When the etch step *NH2 + *NH → *N + NH3(g) (NH3 forming from NH2 and a neighbouring NH; once the site has reacted with 3 HF) on bare GaN(10-10) (0.99 nm² cell) is calculated with transition-state theory on rev-vdW-DF2//r²SCAN+rVV10 (remark: not checked against measurements; the initial surface may have a lower form; the products lie above the transition state), the common logarithm of the barrier-crossing rate coefficient in s⁻¹ at 25 °C is -33.3, the common logarithm of the barrier-crossing rate coefficient in s⁻¹ at 250 °C is -13.0 and the common logarithm of the barrier-crossing rate coefficient in s⁻¹ at 600 °C is -2.2.